Simulation summary

In2SnGeTe4 [P2/m] was studied in DFT (PBEsol), where its K0 equals 49 GPa.

Ti3Ir2CuGaAl2 [Amm2] was studied in DFT (PBEsol), where its K0 equals 178 GPa.

Within r2SCAN meta-GGA, the Mn-Ga-Sn compound MnGaSn [I4/mmm] (remark: doubtful) is found to have a K0 of 61 GPa.

Within EAM (force field), the Mg-Pd-Al compound Mg₄PdAl [I422] is found to have a K0 of 59 GPa.